Computed values

According to GFN1-xTB (tight binding), Ge$_5$C$_3$ [P-43m] has a VRH Poisson's ratio of 0.267, a calculated Vickers hardness (empirical relation) of 10.04 GPa, a polycrystalline longitudinal sound velocity of 6.219 km/s, a speed of sound (shear waves, polycrystal) of 3.506 km/s and a Debye temperature from elastic wave velocities of 467.6 K. At the r2SCAN level, Mo shows a VRH Poisson's ratio of 0.298, a polycrystalline longitudinal sound velocity of 6.590 km/s, a speed of sound (shear waves, polycrystal) of 3.536 km/s and a Debye temperature from elastic wave velocities of 470.0 K. In the lab, it shows a Poisson's ratio of 0.293 (fiber), a longitudinal speed of sound of 6.37 km/s (bcc, at 2.25 MHz), a transverse speed of sound of 3350 m/s (298 K) and a Debye temperature of 470 K (calorimetric, low-temperature limit). According to PBEsol, CoNiCu$_2$ [Pmmm] has a VRH Poisson's ratio of 0.337, a polycrystalline longitudinal sound velocity of 5.572 km/s, a speed of sound (shear waves, polycrystal) of 2.763 km/s and a Debye temperature from elastic wave velocities of 416.8 K. At the MEAM (force field) level, LiMg$_7$ [Im-3m] shows a VRH Poisson's ratio of 0.278. At the PBEsol level, antiperovskite Ca$_3$NBi [Pm-3m] shows a VRH Poisson's ratio of 0.166, a polycrystalline longitudinal sound velocity of 5.041 km/s, a speed of sound (shear waves, polycrystal) of 3.189 km/s and a Debye temperature from elastic wave velocities of 368.1 K. At the rev-vdW-DF2 level, Ag shows a VRH Poisson's ratio of 0.361, a polycrystalline longitudinal sound velocity of 3.691 km/s, a speed of sound (shear waves, polycrystal) of 1.720 km/s and a Debye temperature from elastic wave velocities of 221.2 K. Measurements on Ag (Fm-3m) find a Poisson's ratio of 0.38 (bulk), a longitudinal speed of sound of 3600 m/s, or 3.6 km/s (typical value), a transverse speed of sound of 1600 m/s, or 1.6 km/s and a Debye temperature of 220 K (approximate, rounded value). At the PBE level, HgMnO$_3$ [Pm-3m] shows a VRH Poisson's ratio of 0.354, a polycrystalline longitudinal sound velocity of 5.251 km/s, a speed of sound (shear waves, polycrystal) of 2.496 km/s and a Debye temperature from elastic wave velocities of 376.0 K. According to LDA, Mn [Fm-3m] has a VRH Poisson's ratio of 0.315, a polycrystalline longitudinal sound velocity of 7.740 km/s, a speed of sound (shear waves, polycrystal) of 4.022 km/s and a Debye temperature from elastic wave velocities of 620.3 K. Measurements on Mn (A12, I-43m) find a transverse speed of sound of 3280 m/s. Measurements on Mn (I-43m) find a Poisson's ratio of 0.24 (polycrystal, derived from measured elastic moduli), a longitudinal speed of sound of 5.56 km/s (298 K) and a Debye temperature of 410 K (low-temperature value).